Q: What does HSE06 on r²SCAN geometries give for an H atom (neighbours Zn at 1.64 Å (which has 4 O), Ga at 1.96 Å (4 O); nearest O at 2.56 and 2.69 Å) at interstitial H (charge -1; as H on metal; nearest metals Zn at 1.6 Å, Ga at 2.0 Å, Zn at 3.0 Å, Zn at 3.1 Å and In at 3.2 Å) in underdense amorphous InGaZnO$_4$ of density 5.53 g/cm³ (remark: such values missed their lab check, which had only other elements; a learned potential made the glass; usually not the lowest form at this charge)?
A: The quadrupole coupling C_Q of ²H is 0.072 MHz and the field-gradient asymmetry η is 0.06.